First-principles data

According to LDA (VWN), ordered Zn0.5Hg0.5I2 (P-4m2) has an electron effective mass m* of 0.20 m0.